First-principles data

## NiTeS [Pnma]
r²SCAN results
mean atomic volume: 18.4 Å³ per atom

## beryllium tetraboride [Immm], without spin polarization
r²SCAN results
mean atomic volume: 7.2 Å³ per atom

## Zr3BeB5 [P2/m]
r²SCAN results
mean atomic volume: 10.7 Å³ per atom

## LiZnAlAs2 [P-4m2]
HSEsol results
mean atomic volume: 19.1 Å³ per atom